First-principles data

According to GGA-PBEsol, Nb2Tc2C3 (C2/m) has a ΔHf of -0.29 eV atom⁻¹. According to HSE06 hybrid DFT, BeB7As7Te (Pmm2) has a calculated band-gap energy of 0.69 eV. According to Meep, on r2SCAN, Ca2IrO4 (P-62m) has a wire-grid polarisation extinction ratio for 365 nm light of 4.5 dB and a WGP transmission T (λ = 365 nm) of 85 %. At the r2SCAN meta-GGA level, Lu2MoCo2 (Immm) shows a modulus of rigidity of 46 GPa and an E-modulus of 122 GPa. According to r2SCAN+rVV10 with the gap of HSE06, with independent particles, Na4In3AlTe8 (P-4) (gap: HSE06) has an absorber thickness for OD = 3 at λ = 193 nm of 53 nm, a thin-film refractive index (n) at λ = 193 nm of 1.80 and an Im(ñ) of the film at 193 nm of 2.02. According to r2SCAN meta-GGA, the (100) surface plane of ScTiN2 (Fd-3m) has a workfunction of 2.44 eV. At the r2SCAN+rVV10 level, K6(O2)Br4 (R-3c) shows a ΔHf of -1.63 eV atom⁻¹. According to r2SCAN+U, BaCu14O8 (Pban) has a total magnetic moment per atom of 0.00 μB per atom. At the r2SCAN+U level, Ba2CuTeO6 (I4/mmm) shows a modulus of rigidity of 65 GPa and an E-modulus of 166 GPa. At the r2SCAN's bands fitted to HSE06's (with spin-orbit coupling) level, HgZnAs4 (P41) (temperature: 600, bands: hse06, carriers: electrons, doping: 19) shows a bandgap of the input band structure (HSE06 with SOC) of 1.08 eV. At the r2SCAN+rVV10 level, Tl2InGaTe4 (P4/nbm) shows a κL along the highest-κ direction at 300 K (r2SCAN, BTE) of 0.77 W/m-K. At the HSE06 hybrid DFT level, Na2InAlSn4 (Cc) shows a calculated smallest direct gap of 0.85 eV. At the GGA-PBEsol level, the (102) surface plane of NiZnGa4 (P4/mmm) (nonmagnetic calculation) shows a workfunction of 4.24 eV. According to r2SCAN+rVV10, Ga7GeAs3S4 (Pm) has a total magnetic moment per atom of 0.00 μB per atom. According to r2SCAN+rVV10, AgCuZnAlSe4 (I-4) has a reflectivity difference ΔR between polarisations at λ = 1064 nm of 22 points. At the strained cells' stresses (r2SCAN+rVV10) level, AgIn5Te8 (P-42m) shows a longitudinal elastic constant supplied to AMSET of 48 GPa.